Calculated properties

| crystal | symmetry | system | lab value | functional | remark | result |
|---|---|---|---|---|---|---|
| TaNbCN | Pmm2 | 4 + 4 superlattice | - | DFT (PBE) | - | E_f -0.71 eV/atom |
| half-Heusler MgCuSb | - | - | - | PET-OMat-S (machine-learned potential) | - | E_f -0.26 eV/atom |
| Sc2SeTe2 | - | 2D sheet, two layers, parallel, Te over Se | - | HSE03 | - | calculated minimum direct band gap 1.663 eV |
| monoclinic NaLiMgGeO4 | C2/m | 2 + 2 superlattice | - | revPBE+D3(BJ) | doubtful | hole effective mass (harmonic mean over directions) 1.211 m_e |
| rhombohedral ordered In0.5Ga0.5Sb0.25As0.75 | R3m | - | - | DFT (r2SCAN) | - | volume per atom 27.2 Å³ per atom |
| tetragonal ordered Mg0.5Cd0.5SiAsP | P-4 | 2 + 2 superlattice | - | MACE-MPA-0 (machine-learned potential) | - | shear modulus (VRH average) 26.75 GPa; modulus of elasticity (Hill average) 71.52 GPa; Hill-averaged Poisson ratio 0.337; polycrystalline longitudinal sound velocity 5.444 km/s; isotropic aggregate VS 2.699 km/s; Debye temperature from elastic constants 317.7 K |
| hexagonal ordered W0.5Mo0.5SeS | P-6m2 | 4 + 4 superlattice | - | PET-OMat-S+D3(BJ) (machine-learned potential) | - | K0 58 GPa |
| tetragonal HgZnSiSe2S2 | P-4 | 2 + 2 superlattice | - | DFT (PBEsol) | - | electron effective mass m* 0.17 m_e |
| Bi2Se2Te | - | sheet | - | PBE+D3(BJ) | - | E_f -0.23 eV/atom |
| Sb2Se2Te | - | 2D sheet, two layers, parallel, Se over Te | - | PBE+D3(BJ) | - | binding energy per unit area between the two layers 0.247 J m⁻² |
| WTe2 | - | sheet, two layers, parallel, Te over W | - | hybrid DFT (HSE06) | doubtful: the step to a band edge, which was taken from another method's bands, may not hold here | calculated minimum direct band gap 1.560 eV |
| CuAl2S4 | - | 2D sheet, two layers, parallel, S over a deeper S | - | PBEsol+D3(BJ) | doubtful | work function 6.65 eV |
| monoclinic SrSeO3 | P2_1/m | - | SrSeO3 (phase not stated): formation enthalpy -2.172 eV/atom (298 K) | MACE-MPA-0 (machine-learned potential) | - | E_f -2.06 eV/atom |
| BiSbSeTe2 | - | sheet | - | r²SCAN+rVV10 | doubtful | E_vac − E_VBM 5.32 eV |
| HfSTe | - | 2D sheet, two layers, turned 180°, S over Te | - | PBE+D3(BJ) | - | lattice parameter a 3.750 Å; mean nearest-neighbor separation 2.653 Å; thickness d from the bottommost to the topmost atom 10.09 Å; interlayer separation d (center to center) 6.859 Å |
| trigonal ordered Mo0.5W0.5S1.5Se0.5 | P3m1 | 1 + 1 superlattice | - | DFT (LDA) | - | volume per atom 17.6 Å³ per atom |